Relaxed structures from a DFT study of interstitial O at the perfect basal screw dislocation in GaN (P63mc)

They can include metastable forms and reference structures, such as a clean host or a free molecule. Learned potentials proposed many of the starting structures, and made any amorphous part.

The defect in the dipole's cell (Ga288N288O, charge +1, net moment 1 μB), relaxed in r2SCAN:
577
Lattice="16.6421 -15.5336 1.5917 16.5744 15.5336 -1.592 0 0 12.7345" pbc="T T T"
Ga 10.365 8.071 -0.656
N 23.267 7.446 -0.639
Ga 23.269 5.495 -0.525
N 12.207 7.447 -0.493
Ga 21.428 8.096 -0.485
N 21.433 10.047 -0.481
Ga 12.219 10.644 -0.524
N 21.433 4.87 -0.365
Ga 12.22 5.496 -0.424
N 17.739 7.455 -0.395
Ga 15.899 8.087 -0.402
N 15.901 10.037 -0.419
Ga 17.74 10.677 -0.399
N 15.907 4.863 -0.308
Ga 17.741 5.506 -0.303
N 17.736 12.628 -0.331
Ga 15.9 13.259 -0.323
N 12.202 2.264 -0.179
Ga 21.405 2.92 -0.19
N 17.725 2.272 -0.107
Ga 15.891 2.914 -0.132
N 15.923 -0.318 0.145
Ga 17.75 0.325 0.123
N 21.441 -0.332 0.202
Ga 12.236 0.32 0.189
N 3.861 2.271 0.203
Ga 29.794 2.909 0.167
N 17.763 -2.906 0.322
Ga 15.924 -2.267 0.305
Ga 23.25 0.323 0.261
N 26.008 2.223 0.327
N 12.242 -2.915 0.401
Ga 21.448 -2.286 0.399
N 10.426 -0.322 0.386
Ga 12.243 -4.858 0.509
Ga 10.41 -2.264 0.547
Ga 23.297 -4.88 0.616
N 23.283 -2.927 0.567
Ga 7.608 2.9 0.554
N 7.612 4.85 0.601
N 10.403 -5.492 0.683
Ga 26.046 5.485 0.702
N 27.013 -5.508 0.885
Ga 27.036 -2.351 0.925
N 9.43 7.44 0.926
Ga 24.2 8.087 0.928
Ga 6.697 -4.841 0.964
N 6.688 -2.889 0.978
N 27.085 -0.408 0.969
Ga 9.443 5.485 0.953
N 28.869 -2.942 1.148
Ga 24.234 2.881 1.146
N 24.227 4.837 1.056
N 20.502 7.456 1.12
Ga 13.137 8.074 1.108
N 13.142 10.021 1.078
Ga 20.503 10.679 1.126
Ga 4.851 -2.269 1.179
N 9.39 2.249 1.243
N 13.148 4.86 1.195
Ga 20.503 5.508 1.227
N 14.978 7.449 1.19
Ga 18.661 8.093 1.19
N 18.663 10.043 1.187
Ga 14.979 10.666 1.173
Ga 6.643 0.349 1.317
Ga 28.877 0.279 1.326
N 18.669 4.866 1.295
Ga 14.984 5.499 1.27
N 14.979 12.617 1.251
Ga 18.658 13.265 1.271
N 4.834 -0.319 1.387
N 32.537 -0.323 1.424
N 20.483 2.265 1.436
Ga 13.134 2.912 1.403
Ga 1.151 0.324 1.466
N 14.968 2.271 1.473
Ga 18.652 2.916 1.461
N 15.031 -13.272 1.707
Ga 18.683 -12.616 1.747
N 18.682 -0.321 1.736
Ga 14.996 0.322 1.72
N 28.882 2.224 1.743
N 13.172 -0.321 1.796
Ga 20.507 0.324 1.752
Ga 4.794 2.921 1.835
Ga 27.115 2.897 1.772
N 18.697 -10.667 1.912
Ga 15.024 -10.029 1.931
N 15.004 -2.91 1.913
Ga 18.685 -2.271 1.905
N 13.186 -10.682 2.011
Ga 20.535 -10.029 1.992
N 15.008 -8.082 2.002
Ga 18.693 -7.443 2.007
N 18.692 -5.493 1.997
Ga 15.007 -4.858 2.002
N 20.523 -2.912 1.994
Ga 13.167 -2.269 1.965
N 24.247 -0.38 1.958
Ga 9.442 0.322 1.967
N 6.589 2.241 2.019
N 20.531 -8.081 2.085
Ga 13.169 -7.447 2.083
N 13.169 -5.501 2.094
Ga 20.532 -4.865 2.058
N 24.232 -5.512 2.234
N 9.459 -2.905 2.181
Ga 24.208 -2.329 2.17
Ga 6.662 5.482 2.183
N 9.465 -8.102 2.282
Ga 24.231 -7.467 2.278
Ga 9.469 -4.852 2.286
N 26.996 4.776 2.252
N 7.633 -5.494 2.532
Ga 26.071 -4.89 2.46
N 26.06 -2.933 2.495
Ga 26.072 0.021 2.506
N 23.269 7.435 2.54
Ga 10.363 8.076 2.532
Ga 7.637 -2.253 2.559
N 10.389 4.851 2.587
Ga 23.271 5.482 2.652
N 12.205 7.451 2.696
Ga 21.431 8.09 2.696
N 21.435 10.042 2.702
Ga 12.218 10.643 2.662
N 3.921 -2.903 2.771
Ga 29.785 -2.293 2.773
N 7.683 -0.31 2.762
Ga 10.377 2.908 2.831
N 21.434 4.863 2.818
Ga 12.219 5.499 2.762
N 17.739 7.454 2.788
Ga 15.898 8.088 2.783
N 15.899 10.039 2.769
Ga 17.738 10.677 2.785
N 29.789 -0.337 2.922
N 23.245 2.245 2.885
N 15.907 4.862 2.877
Ga 17.742 5.505 2.878
N 17.732 12.628 2.854
Ga 15.895 13.261 2.863
N 2.075 -0.319 3.035
Ga 3.9 0.336 3.027
Ga 31.612 0.315 3.032
O 26.058 1.886 3.025
N 12.203 2.264 3.004
Ga 15.894 2.913 3.05
Ga 21.416 2.912 2.988
N 17.728 2.271 3.07
N 17.758 -13.264 3.317
Ga 15.932 -12.623 3.329
N 15.926 -0.318 3.328
Ga 17.755 0.323 3.305
N 21.445 -0.328 3.382
Ga 12.237 0.32 3.372
Ga 23.264 0.323 3.439
N 3.86 2.271 3.387
Ga 29.747 2.912 3.388
N 15.939 -10.674 3.508
Ga 17.777 -10.029 3.51
N 17.764 -2.906 3.506
Ga 15.925 -2.268 3.487
N 21.462 -10.662 3.586
Ga 12.258 -10.041 3.635
N 17.77 -8.08 3.592
Ga 15.933 -7.442 3.592
N 15.931 -5.494 3.594
Ga 17.769 -4.856 3.581
N 12.241 -2.918 3.583
Ga 21.448 -2.28 3.584
N 10.426 -0.323 3.569
N 12.235 -8.097 3.683
Ga 21.459 -7.455 3.69
N 21.458 -5.503 3.666
Ga 12.24 -4.862 3.688
Ga 10.41 -2.265 3.729
Ga 7.609 2.901 3.738
Ga 23.296 -4.881 3.808
N 23.281 -2.929 3.764
N 7.613 4.851 3.785
N 23.299 -8.097 3.854
Ga 10.397 -7.454 3.856
N 10.402 -5.506 3.864
Ga 26.037 5.455 3.894
N 27.007 -5.5 4.078
Ga 6.699 -4.848 4.144
Ga 27.029 -2.365 4.131
N 27.056 -0.44 4.132
Ga 9.443 5.488 4.137
N 9.429 7.443 4.112
Ga 24.202 8.082 4.107
N 6.689 -2.895 4.16
N 28.864 -2.946 4.336
N 24.202 4.846 4.253
N 20.502 7.456 4.301
Ga 13.133 8.086 4.297
N 13.133 10.037 4.272
Ga 20.503 10.681 4.306
Ga 4.853 -2.271 4.362
N 9.391 2.249 4.426
N 13.148 4.861 4.379
Ga 20.5 5.508 4.407
N 14.973 7.454 4.374
Ga 18.661 8.093 4.372
N 18.663 10.043 4.369
Ga 14.973 10.674 4.359
N 14.964 12.626 4.438
Ga 6.644 0.349 4.5
Ga 28.827 0.299 4.51
N 25.789 2.069 4.45
Ga 24.044 2.914 4.5
N 18.667 4.867 4.478
Ga 14.982 5.502 4.453
Ga 18.657 13.266 4.453
N 4.836 -0.321 4.57
N 32.531 -0.321 4.611
N 20.479 2.27 4.619
Ga 13.135 2.913 4.585
Ga 18.647 2.916 4.641
Ga 1.147 0.324 4.651
N 14.968 2.271 4.655
N 14.997 -13.269 4.906
Ga 18.682 -12.616 4.931
N 18.686 -0.318 4.921
Ga 14.997 0.322 4.902
Ga 20.514 0.327 4.936
N 13.173 -0.322 4.978
N 28.795 2.26 4.975
Ga 4.795 2.923 5.017
N 18.697 -10.666 5.095
Ga 15.021 -10.03 5.113
N 15.005 -2.908 5.095
Ga 13.167 -2.27 5.147
Ga 18.686 -2.269 5.089
N 24.199 -0.356 5.148
N 13.18 -10.679 5.203
Ga 20.535 -10.027 5.176
N 15.007 -8.082 5.184
Ga 18.693 -7.442 5.19
N 18.693 -5.492 5.181
Ga 15.007 -4.855 5.184
Ga 20.533 -4.861 5.243
N 20.525 -2.908 5.18
Ga 9.443 0.322 5.15
N 6.59 2.241 5.202
N 20.531 -8.079 5.27
Ga 13.171 -7.439 5.259
N 13.169 -5.496 5.272
N 24.234 -5.5 5.426
N 9.46 -2.906 5.363
Ga 24.211 -2.296 5.363
Ga 27.082 3.02 5.435
Ga 6.663 5.486 5.366
N 9.465 -8.121 5.459
Ga 24.232 -7.458 5.466
Ga 9.47 -4.853 5.465
Ga 25.986 0.293 5.544
N 27.013 4.923 5.48
N 7.634 -5.498 5.715
Ga 26.07 -4.867 5.658
N 26.052 -2.904 5.701
Ga 7.638 -2.254 5.74
N 23.265 7.459 5.728
Ga 10.363 8.084 5.716
N 10.389 4.851 5.77
Ga 23.256 5.519 5.845
Ga 12.193 10.69 5.843
N 7.684 -0.31 5.944
Ga 12.219 5.5 5.945
N 12.202 7.452 5.878
Ga 21.423 8.1 5.878
N 15.898 10.043 5.95
N 21.433 10.049 5.885
N 3.92 -2.902 5.952
Ga 29.772 -2.27 5.955
Ga 10.378 2.908 6.014
N 21.424 4.873 6.008
N 17.737 7.457 5.97
Ga 15.897 8.092 5.965
Ga 17.738 10.68 5.967
N 17.731 12.631 6.035
Ga 15.894 13.266 6.043
N 29.759 -0.313 6.102
N 23.151 2.249 6.134
N 15.905 4.865 6.06
Ga 17.739 5.507 6.061
N 2.075 -0.318 6.217
Ga 3.901 0.337 6.208
Ga 31.597 0.318 6.214
N 12.203 2.264 6.186
Ga 15.89 2.915 6.232
Ga 21.351 2.924 6.206
N 17.724 2.274 6.253
N 17.756 -13.263 6.499
Ga 15.931 -12.619 6.509
N 15.925 -0.317 6.511
Ga 17.753 0.326 6.487
N 21.437 -0.325 6.581
Ga 12.237 0.319 6.554
N 3.861 2.272 6.568
Ga 29.773 2.932 6.582
N 15.939 -10.671 6.69
Ga 17.777 -10.026 6.692
N 17.764 -2.905 6.689
Ga 15.926 -2.266 6.67
Ga 23.253 0.327 6.664
N 21.463 -10.66 6.769
Ga 12.28 -9.994 6.823
N 17.769 -8.078 6.775
Ga 15.933 -7.438 6.774
N 15.93 -5.491 6.777
Ga 17.769 -4.854 6.764
N 12.242 -2.916 6.766
Ga 21.446 -2.275 6.773
N 10.427 -0.322 6.751
N 12.245 -8.061 6.866
Ga 21.462 -7.448 6.874
N 21.463 -5.494 6.851
Ga 12.241 -4.86 6.87
Ga 10.41 -2.265 6.911
Ga 7.61 2.901 6.92
N 23.3 -8.092 7.039
Ga 10.396 -7.448 7.032
N 10.401 -5.499 7.043
Ga 23.3 -4.857 6.998
N 23.288 -2.899 6.962
N 25.975 2.556 7.033
N 7.613 4.85 6.966
Ga 26.038 5.538 7.106
N 27.006 -5.493 7.26
Ga 6.698 -4.844 7.325
N 6.689 -2.891 7.341
Ga 26.979 -2.199 7.302
N 26.945 -0.157 7.324
Ga 9.442 5.489 7.319
N 9.428 7.443 7.293
Ga 24.193 8.11 7.297
N 24.207 4.886 7.435
N 13.13 10.049 7.436
N 28.81 -2.875 7.513
Ga 4.853 -2.269 7.544
N 20.499 7.465 7.486
Ga 13.131 8.094 7.471
Ga 14.971 10.679 7.538
Ga 20.502 10.684 7.49
N 9.392 2.249 7.609
Ga 24.116 2.942 7.619
N 13.147 4.861 7.561
Ga 14.98 5.505 7.635
Ga 20.492 5.519 7.596
N 14.971 7.457 7.555
Ga 18.657 8.097 7.556
N 18.663 10.046 7.551
N 14.961 12.632 7.614
Ga 18.658 13.267 7.634
Ga 6.644 0.35 7.683
Ga 28.808 0.364 7.692
N 18.661 4.871 7.663
N 4.837 -0.319 7.752
N 32.529 -0.317 7.787
Ga 1.146 0.326 7.83
N 14.967 2.272 7.839
N 20.446 2.272 7.823
Ga 13.134 2.913 7.769
Ga 18.625 2.921 7.835
N 15.005 -13.266 8.089
Ga 18.683 -12.614 8.111
N 18.676 -0.319 8.107
Ga 14.996 0.323 8.085
Ga 20.497 0.331 8.126
N 13.172 -0.321 8.161
N 28.802 2.301 8.159
Ga 4.796 2.923 8.199
N 18.698 -10.664 8.277
Ga 15.031 -10.02 8.299
N 15.006 -2.905 8.278
Ga 13.167 -2.268 8.33
Ga 18.682 -2.269 8.274
Ga 9.443 0.321 8.334
N 13.191 -10.659 8.385
Ga 20.536 -10.025 8.358
N 15.011 -8.074 8.369
Ga 13.177 -7.424 8.448
Ga 18.693 -7.44 8.373
N 18.692 -5.491 8.364
Ga 15.01 -4.851 8.367
Ga 20.532 -4.859 8.427
N 20.522 -2.907 8.366
N 24.258 -0.289 8.366
N 6.591 2.242 8.384
N 20.531 -8.076 8.451
N 13.171 -5.484 8.458
N 9.461 -2.902 8.546
Ga 27.032 3.035 8.548
Ga 6.663 5.484 8.546
Ga 24.235 -7.45 8.648
N 24.243 -5.49 8.606
Ga 9.47 -4.849 8.648
Ga 24.228 -2.249 8.556
N 9.457 -8.06 8.652
N 27.015 4.951 8.662
Ga 26.077 -4.837 8.827
N 7.63 -5.478 8.901
N 26.068 -2.864 8.871
Ga 7.638 -2.252 8.923
N 23.263 7.463 8.913
Ga 10.363 8.083 8.892
Ga 26.023 0.365 9.039
N 10.389 4.851 8.952
Ga 23.255 5.521 9.04
Ga 12.208 10.671 9.025
N 3.921 -2.9 9.135
Ga 29.767 -2.257 9.131
N 7.684 -0.309 9.128
Ga 12.219 5.502 9.126
N 12.204 7.455 9.056
Ga 15.896 8.092 9.147
Ga 21.422 8.104 9.065
N 15.898 10.043 9.128
N 21.432 10.052 9.069
Ga 17.738 10.68 9.15
Ga 10.377 2.908 9.197
N 15.904 4.865 9.243
N 21.424 4.88 9.189
Ga 17.737 5.51 9.247
N 17.737 7.459 9.155
N 17.734 12.63 9.216
Ga 15.897 13.263 9.222
N 29.759 -0.303 9.265
N 23.177 2.261 9.254
N 2.076 -0.317 9.396
Ga 3.902 0.337 9.39
Ga 31.601 0.321 9.391
N 12.203 2.264 9.37
N 17.715 2.274 9.446
Ga 15.885 2.916 9.419
Ga 21.372 2.931 9.375
N 17.762 -13.262 9.681
Ga 15.94 -12.616 9.693
N 15.921 -0.317 9.696
Ga 12.237 0.319 9.738
Ga 17.747 0.326 9.674
N 21.435 -0.323 9.762
Ga 23.239 0.344 9.843
N 3.864 2.272 9.751
Ga 29.778 2.926 9.752
N 15.944 -10.668 9.874
Ga 17.781 -10.025 9.876
Ga 17.769 -4.854 9.948
N 17.762 -2.905 9.873
Ga 15.924 -2.265 9.855
N 10.426 -0.321 9.936
N 21.463 -10.661 9.951
Ga 12.281 -9.989 10.01
N 12.247 -8.053 10.049
N 17.771 -8.076 9.959
Ga 15.935 -7.436 9.96
N 15.93 -5.489 9.961
N 21.465 -5.495 10.032
N 12.243 -2.911 9.951
Ga 21.449 -2.277 9.955
N 25.979 2.26 9.994
Ga 21.463 -7.449 10.056
Ga 12.244 -4.854 10.058
N 23.292 -2.898 10.136
Ga 10.41 -2.264 10.096
Ga 7.609 2.9 10.104
N 7.612 4.85 10.149
N 23.3 -8.095 10.216
Ga 10.401 -7.427 10.225
N 10.403 -5.483 10.232
Ga 23.302 -4.857 10.174
Ga 26.041 5.541 10.28
N 27.009 -5.493 10.431
Ga 6.695 -4.836 10.512
N 6.688 -2.885 10.527
Ga 27.017 -2.268 10.51
Ga 9.443 5.486 10.501
N 9.43 7.441 10.473
Ga 24.194 8.108 10.484
N 27.033 -0.319 10.594
N 24.22 4.87 10.609
N 13.14 10.031 10.62
N 28.848 -2.911 10.699
Ga 4.851 -2.268 10.729
Ga 24.21 2.917 10.712
N 13.147 4.86 10.744
N 14.976 7.453 10.739
N 20.5 7.463 10.671
Ga 13.135 8.082 10.655
Ga 18.658 8.096 10.741
N 18.662 10.045 10.735
Ga 14.979 10.67 10.722
Ga 20.502 10.683 10.676
N 9.391 2.249 10.792
N 18.664 4.87 10.846
Ga 14.982 5.502 10.82
Ga 20.496 5.517 10.782
N 14.981 12.62 10.799
Ga 18.657 13.266 10.819
N 4.835 -0.318 10.937
Ga 6.643 0.35 10.867
Ga 28.846 0.319 10.888
N 32.536 -0.32 10.963
Ga 1.151 0.324 11.011
N 14.965 2.272 11.026
N 20.464 2.271 10.996
Ga 13.133 2.913 10.953
Ga 18.638 2.92 11.016
N 15.016 -13.265 11.267
Ga 18.688 -12.614 11.294
N 13.171 -0.32 11.347
N 18.676 -0.32 11.289
Ga 14.994 0.323 11.271
Ga 20.497 0.33 11.308
N 28.823 2.263 11.316
Ga 4.794 2.921 11.384
N 18.699 -10.664 11.461
Ga 15.031 -10.022 11.484
Ga 20.537 -10.026 11.542
N 18.692 -5.492 11.547
N 15.004 -2.906 11.463
N 20.52 -2.911 11.544
Ga 13.167 -2.267 11.516
Ga 18.682 -2.27 11.456
N 24.278 -0.318 11.53
Ga 9.442 0.322 11.518
Ga 27.005 2.926 11.526
N 13.195 -10.664 11.566
N 15.011 -8.075 11.553
N 20.532 -8.078 11.633
Ga 13.176 -7.431 11.637
Ga 18.694 -7.441 11.557
N 13.171 -5.489 11.645
Ga 15.009 -4.853 11.553
Ga 20.531 -4.864 11.608
N 6.59 2.242 11.569
N 9.46 -2.9 11.732
Ga 24.237 -2.275 11.732
Ga 6.662 5.48 11.731
N 9.457 -8.057 11.837
Ga 24.231 -7.464 11.828
N 24.235 -5.51 11.783
Ga 9.469 -4.846 11.836
N 27.006 4.861 11.802
Ga 26.071 -4.88 12.008
N 7.629 -5.478 12.085
N 26.062 -2.928 12.051
Ga 7.637 -2.251 12.109
N 10.388 4.85 12.136
Ga 26.054 0.314 12.189
N 3.92 -2.9 12.32
Ga 29.789 -2.284 12.316
N 7.682 -0.308 12.313
N 23.21 2.238 12.404
Ga 10.376 2.907 12.382
N 29.801 -0.332 12.455
N 2.074 -0.318 12.582
Ga 3.9 0.337 12.576
Ga 31.624 0.314 12.575
N 17.769 -13.264 12.862
Ga 15.949 -12.618 12.871
N 15.945 -10.67 13.058
N 21.461 -10.662 13.135
Ga 17.781 -10.026 13.061
N 17.771 -8.078 13.143
Ga 15.934 -7.44 13.145
N 15.93 -5.492 13.146
Ga 17.769 -4.856 13.132
Ga 12.263 -10.022 13.183
N 12.24 -8.077 13.232
Ga 21.46 -7.455 13.24
N 21.458 -5.503 13.216
N 23.298 -8.1 13.401
Ga 10.402 -7.438 13.411
